crystal; space group; case; experiment; method; remark; result
BaSr₃Cu₂As₂O₂; Pm, no. 6; -; -; r²SCAN; -; bulk modulus 59 GPa
Sc₂As₂STe₅; -; freestanding sheet; -; PBEsol; -; theoretical band gap 0.37 eV
OsCd₂C₆N₆; P3̄1m, no. 162; neutral N monovacancy, 30-site supercell, all Δμ = 0 relative to the elemental phases; -; r²SCAN; -; defect formation energy 4.58 eV
Nb2PtAl3; P63/mmc; (10-10) surface, 4.5 Å film; -; r2SCAN+SOC; -; density of states within about 0.2 eV of the Fermi level 0.930 states/eV per atom
Ba₂ThAg₂Se₅; C2/m, no. 12; -; -; PET-OMat-S (machine-learned potential); -; energy of formation -1.42 eV/atom
Sr₂Mg₆Zn₃; P31m, no. 157; neutral Sr monovacancy, 33-site supercell, all Δμ = 0 relative to the elemental phases; -; r2SCAN+D3(BJ); doubtful: it includes the strain energy of another functional's geometry; defect formation energy 2.94 eV
HfPtCuIn; F-43m; neutral B interstitial, 32-atom cell; -; r²SCAN; -; density of states within about 0.4 eV of the Fermi level 0.346 states/eV per atom
NiC₄N₂H₈O₄; C2/m, no. 12; substitutional F impurity at the O site, substitution level 1/8; -; r2SCAN+rVV10; -; substitution energy 1.20 eV
ZrNb₅C₅; P1̄, no. 2; -; -; r²SCAN; -; "lattice constant a 4.536 Å; lattice constant b 5.506 Å; lattice constant c 6.345 Å"
K2Pd3Te4; Fmmm; (110) surface, 11.4 Å film; -; PET-MAD-S 1.6 (machine-learned potential); -; surface energy 0.57 J/m2
Au₃Ag₇; C2/m, no. 12; (110) face, slab thickness = 7.8 Å; -; HSE06; -; theoretical band gap 0.00 eV
Hf₄ZrS₈Te₂; -; freestanding sheet; -; LDA; -; electron affinity 5.28 eV
Ba3Pd3GaSi2Ge6; Fmm2; -; -; r²SCAN; -; "density 6.701 g/cm³; mean distance to the nearest neighbour 2.710 Å; lattice constant a 6.426 Å; lattice constant b 19.39 Å; lattice constant c 10.29 Å; mean distance from Si to its 5 nearest neighbours 2.624 Å"
Ti₄SiC₂S; P6̄m2, no. 187; -; -; r2SCAN-L; -; density of states within about 0.4 eV of the Fermi level 0.385 states/eV per atom
Ba4CaTe5; R-3m; (11-20) surface, 7.2 Å film; -; r²SCAN; -; electron affinity 2.51 eV
Ca₅ZnO₆; C2/m, no. 12; -; -; PBEsol; -; lowest optical phonon at the zone centre (negative if imaginary) 49.76 cm⁻¹
CrMoRu₆Al₄; Amm2, no. 38; -; -; r²SCAN; -; "density 8.827 g/cm³; mean distance to the nearest neighbour 2.579 Å; lattice constant a 6.029 Å; lattice constant b 4.242 Å; lattice constant c 12.69 Å; mean distance from Cr to its 8 nearest neighbours 2.599 Å"
Cu₂Te₂O₅Cl₂; P4̄, no. 81; substitutional F impurity at the Cl site, substitution level 1/8; -; PBEsol; not the ground state; "net spin moment of the cell 8 μB; largest spin moment on one atom 0.629 μB"
Cs₄RhO₄; I4/m, no. 87; (100) face, slab thickness = 17.2 Å; -; sX-LDA; not the ground state; net moment 0.33 μB/atom
Fe₄NiPt₅Cu₂; I4/mmm, no. 139; -; -; PBEsol; -; "density 14.78 g/cm³; mean distance to the nearest neighbour 2.607 Å; lattice constant a 3.784 Å; lattice constant c 21.73 Å; mean distance from Ni to its 12 nearest neighbours 2.616 Å; mean distance from Pt to its 12 nearest neighbours 2.642 Å"
L12 Fe₃Al; -; -; Fe3Al (phase not stated): ordered moment = 1.46 μB (for Fe, Fe_A site, simple-cubic sublattice, neutron diffraction); PBEsol; -; "density of states within about 0.4 eV of the Fermi level 0.743 states/eV per atom; spin polarisation near the Fermi level -21.78 %; largest spin moment on one atom 2.269 μB"
PtAl₄Si; R3̄m, no. 166; neutral Si interstitial, 24-atom supercell; -; r2SCAN+SOC; doubtful; density of states within about 0.4 eV of the Fermi level 0.241 states/eV per atom
Pt₂Cu₂Al; R3̄m, no. 166; substitutional Au impurity at the Pt site, substitution level 1/14; -; PBEsol; -; density of states within about 0.4 eV of the Fermi level 0.562 states/eV per atom
Nd2Sn2O7; Fd-3m; -; band gap = 3.5 eV (pyrochlore); PBEsol; -; "theoretical widest gap near the Fermi level 0.328 eV; theoretical gap between filled and empty levels 0.328 eV"